Computed values

r2SCAN+rVV10//rev-vdW-DF2 run on Mo((CH3)3CN)2(N(CH3)2)2 adsorbed on Mo(110) precovered with 3.4 N(CH3)2 per nm², in-plane cell area 1.75 nm² (remark: the same calculation in rev-vdW-DF2 missed its lab check on clean surfaces) finished: adsorbate binding energy (negative = attractive) = -0.69 eV
rev-vdW-DF2//r2SCAN+rVV10 run on Hf(OtBu)4 adsorbed on 4H-SiC(0001), with one OH on each top Si atom, non-dissociative adsorption, θ = 0.56 nm⁻² (remark: not checked against measurements; an idealized termination) finished: electronic adsorption energy ΔE_ads, exothermic negative = -0.73 eV
rev-vdW-DF2 run on adsorbed N2 on Al/Sc-terminated Al3Sc(111) (remark: this method missed its lab check) finished: adsorbate binding energy (negative = attractive) = -0.91 eV, formation energy w.r.t. NH3(g) + H2(g) = 0.77 eV
optB88-vdW//rev-vdW-DF2 run on adsorbed CH3F on N/Ti-terminated TiN(100) (remark: the same calculation in rev-vdW-DF2 missed its lab check) finished: adsorbate binding energy (negative = attractive) = -0.45 eV, reaction energy to form it from the gases CH4, HF and H2 = 0.62 eV
rev-vdW-DF2 run on CH3C(O)NCH2 adsorbed on Rh(111) (remark: this method missed its lab check) finished: adsorbate binding energy (negative = attractive) = -2.47 eV, E_form using CH4, NH3, H2O and H2 gases as references = 2.48 eV
HSE06-D3//r2SCAN+rVV10 run on Si(nPr)Cl3 adsorbed on amorphous SiO2 with 2.1 OSiMe3 and 2.1 OH per nm², coverage 0.69 per nm², intact (remark: not checked against measurements; distant slab atoms move, so it may depend on the cell's size; one small patch, and a learned potential made the glass; the surface is metastable, as it has a lower form) finished: electronic adsorption energy ΔE_ads, exothermic negative = -0.77 eV
ωB97M-V//r2SCAN+rVV10 run on HfCl4 on clean anatase TiO2(001), non-dissociative adsorption, θ = 0.78 nm⁻² (remark: not checked against measurements; the real surface's reconstruction is left out; a bond of the surface opens) finished: electronic adsorption energy ΔE_ads, exothermic negative = -4.12 eV
RPA+rSE@PBEsol//r2SCAN+rVV10 run on HfCl4 on amorphous HfO2 with 6.7 OH/nm², non-dissociative adsorption, θ = 0.84 nm⁻² (remark: not checked against measurements; one small patch, and a learned potential made the glass) finished: electronic adsorption energy ΔE_ads, exothermic negative = -2.87 eV